Calculated properties

| Compound | Space group | System | Functional | Remark | Result |
|---|---|---|---|---|---|
| zinc-blende GaAs | F-43m | Os on Ga's site, in its lowest form at each charge | DD-r²SCAN | the spin is unsure | transition level above valence band (0/-1) 1.22 eV; pressure coefficient of the transition level's height above the valence band (0/-1) 8 meV/GPa; pressure coefficient of the transition level's depth below the conduction band (0/-1) 106 meV/GPa |
| alpha-quartz SiO2 | P3221 | vacancy of Si next to interstitial H, net spin 1 μB at charge -2 and 0 μB at charge -3, in a metastable form at charge -2 | HISS | one charge is never the lowest (negative U); an unsure charge correction; this method missed its lab check | transition level above valence band (-2/-3) 4.97 eV; transition level below conduction band (-2/-3) 4.00 eV |